Task: estimate the r2SCAN meta-GGA result for Ru in solid solution in CuAl$_2$ (space group I4/mcm, No. 140) (rich conditions defined by equilibrium with the elemental solids or by vacancy formation energies falling to zero, other intermetallic or compound phases disregarded) (remark: this method missed its lab check; this route is in doubt).
Answer: equilibrium activation energy for diffusion by the Al vacancy mechanism, relative to its most stable site (Cu-rich limit) 2.77 eV and equilibrium activation energy for diffusion by the Al vacancy mechanism, relative to its most stable site (Al-rich limit) 3.73 eV

Task: estimate the PBEsol on r2SCAN geometries result for Ga in solid solution in Al$_3$Sc (space group Pm$\bar{3}$m, No. 221) (rich conditions defined by equilibrium with the elemental solids or by vacancy formation energies falling to zero, other intermetallic or compound phases disregarded) (remark: the same calculation in r2SCAN missed its lab check).
Answer: equilibrium activation energy for diffusion by the Al vacancy mechanism, relative to its most stable site (Al-rich limit) 2.55 eV and equilibrium activation energy for diffusion by the Al vacancy mechanism, relative to its most stable site (Sc-rich limit) 1.92 eV